DFT results

rhombohedral AuCoFe3Ti (R3m)
functional: TM
remark: doubtful: it includes the strain energy of another functional's geometry
alloy formation enthalpy from the F-43m parent compounds TiCo4Au and TiFe4Au: -22.61 meV atom⁻¹